Calculated properties

In3Ga5Se5S3 in No. 156 / r2SCAN+D3(BJ) / volume: 25 Å3/atom